DFT results

Calculations on IrNi₂Si₄ [R3̄m] with GFN1-xTB (tight binding) (remark: without LO-TO splitting) yield a top optical phonon of 339 cm-1.
Calculations on SrAg3Ga [I4mm] with MACE-MPA-0 (machine-learned potential) (remark: doubtful: it relaxed to a cell whose proportions differ from the given one's by over 8%; without LO-TO splitting) yield a top optical phonon of 157 cm-1.